formula, space group, system, lab value, method, remark, result
RuIrSi4, R-3m, "(11-20) slab, 3.8-Å-thick slab", -, PBEsol, -, surface energy 1.5 J/m2
wurtzite CdTe, -, "(10-10) slab, 8.1-Å-thick slab", CdTe (F-43m): ionisation energy 5.7 eV, r2SCAN, -, ionization energy 5.6 eV
Ga2NP, P3m1, "neutral Ga-site vacancy (site 4 of 6), 36 atoms/cell", -, PBE, doubtful: the result may have an error that comes from the set-up or the analysis, mean outward shift of the defect site's first shell of neighbours 0.108 Å
Co6PdPtSi8, R3, -, -, GFN1-xTB (tight binding), -, bulk modulus 157 GPa
ZnCdAl4O8, F-43m, -, -, PBEsol, doubtful, hole mass (harmonic mean over directions) 0.888 m_e
AlBN2, -, "C substituting for N (next to 2 B) in a sheet, 1 in 16", -, optB88-vdW, -, electron affinity 4.4 eV
IrCu, R-3m, "(11-20) slab, 4.0-Å-thick slab", -, PBEsol, -, work function 4.5 eV
Pt3Se4S2, R3, "sheet, 2 layers", -, PBE+D3(BJ), -, theoretical smallest direct gap 0.413 eV
CuPt-ordered Ga2AsSb, R3m, -, -, PBE, -, density of states within about 0.4 eV of the Fermi level 0.047 states/eV per atom
WTiO4, I-4m2, "(100) slab, 7.9-Å-thick slab", -, PBEsol, -, work function 4.0 eV
Ba2CaMoO6, Fm-3m, "(110) surface, 5.9 Å film", -, PBEsol, -, mean distance to the nearest neighbour 2.089 Å; distance between the film's outermost nuclei 5.112 Å; shortest distance between two atoms 1.771 Å
SiC, P3m1, "P substituting for C (site 5 of 5), 1-in-20 replacement", -, PBE, doubtful, net spin moment of the cell 0.210 μB; largest spin moment on one atom 0.005 μB
MnS2, Pa-3, "(001) surface, 10.9 Å film", -, MACE-MPA-0 (machine-learned potential), -, surface energy 0.8 J/m2
In4TeSeS2, Pm, "sheet, 1-layer", -, r2SCAN+D3(BJ), -, energy of formation -0.6 eV/atom
Cd4Hg2SeS5, P3m1, -, -, PBEsol, doubtful: the gap is so narrow that the bands may be inverted, mean electron mass 0.04 m_e
InGa2P2Sb, I-4m2, "(100) slab, 8.2-Å-thick slab", -, r2SCAN, -, ionization energy 4.9 eV
HfSeTe, -, "neutral Se-site vacancy in a sheet, 36 atoms/cell", -, PBEsol, doubtful, work function 4.6 eV
ordered Zr0.5Ti0.5O2, C2/m, "(110) slab, 10.9-Å-thick slab", -, PBEsol, -, surface energy 0.7 J/m2
LiMg2Ga, Fm-3m, "(110) slab, 4.6-Å-thick slab", -, PBEsol, doubtful, density of states within about 0.2 eV of the Fermi level 0.265 states/eV per atom
rock-salt SrO, Fm-3m, "N substituting for O, 1 in 16", -, LDA, -, lattice constant a 5.069 Å; mean distance from the doped site to its 6 nearest neighbours 2.563 Å; change in volume per atom 0.577 %
ScAlO3, C2/m, "(001) slab, 17.3-Å-thick slab", -, PBEsol, -, electron affinity 3.1 eV
TaNi3, Pmmn, "(100) slab, 10.6-Å-thick slab", -, PBE, -, theoretical band gap 0.0 eV
BiSb3Se2Te4, -, sheet, -, PBEsol, -, ionization energy 5.1 eV
Bi2Sb4Se6Te3, C2/m, "sheet, 2L", -, PBE+D3(BJ), -, mean electron mass 0.10 m_e